Computed values

r2SCAN gives CaBi2TiO6 (R3) (at 4 GPa) a me* of 1.43 m_e.

r2SCAN predicts that ScAg2GaS4 (P1) has a me* of 0.38 m_e.

WC predicts that ZnCN2 (R-3m) has a me* of 0.69 m_e.

mBEEF gives PtSn4S8Se2 (P3m1) a me* of 0.63 m_e.

r2SCAN gives cubic Cs3ScF6 (Fm-3m, cubic) (keeping the Cs3TbF6 lattice) a me* of 0.49 m_e.

SCAN+rVV10 predicts that Hf2Sn3S6Se4 (P3m1) (at 3 GPa) has a me* of 0.50 m_e.

r2SCAN gives a freestanding sheet of SnS2 a me* of 0.38 m_e.

GFN1-xTB (tight binding) predicts that orthorhombic B8P6SbAs (Amm2, orthorhombic) (uniaxial [001] strain of -3.6%, laterally clamped) has a me* of 0.50 m_e.

PBEsol predicts that Ca3Ga2O6 (R-3c) has a me* of 0.47 m_e.

PBEsol predicts that triclinic Ag4SiGeS6 (P1, triclinic) has a me* of 0.15 m_e.

GLLB-SC predicts that CaIrO3-type Al2O3 (pressurized to 6 GPa) has a me* of 0.42 m_e.

HSE06+D3(BJ) gives orthorhombic C3H3IO2 (Cmce, orthorhombic) a me* of 1.82 m_e.

PBEsol+U+SOC predicts that 1T-Lu2CCl2 (P-3m1, trigonal) has a me* of 0.39 m_e.

PBEsol gives Ba2SnOS3 (Immm) a me* of 0.30 m_e.

PBEsol predicts that orthorhombic Au2HgGeS4 (Pmn21, orthorhombic) has a me* of 0.39 m_e.

HSE06+D3(BJ) gives OsO2F4 (P61) a me* of 4.53 m_e.

MS-PBEl predicts that tetragonal Cs2ScI5 (P4/mmm, tetragonal) has a me* of 3.07 m_e.

rVV10 predicts that monoclinic CCl3F3Ge (C2/m, monoclinic) (remark: doubtful) has a me* of 2.03 m_e.

HSE06 gives monoclinic KBrCl6 (C2/m, monoclinic) (remark: doubtful) a me* of 0.59 m_e.

GLLB-SC predicts that triclinic C14H12N2O4 (P-1, triclinic) (pressurized to 1.5 GPa) (remark: doubtful: the cell's symmetry or starting geometry may have kept it from a lower structure) has a me* of 3.36 m_e.

r2SCAN+D3(BJ) gives tetragonal CSe2 (P42/mnm, tetragonal) (remark: doubtful) a me* of 1.13 m_e.

r2SCAN+D3(BJ) predicts that ethylene glycol (C2H6O2) has a me* of 1.50 m_e.

r2SCAN gives Ba3MgTa2O9 (P-3m1) a me* of 0.74 m_e.

HISS predicts that triclinic C18H12N4 (P-1, triclinic) has a me* of 1.61 m_e.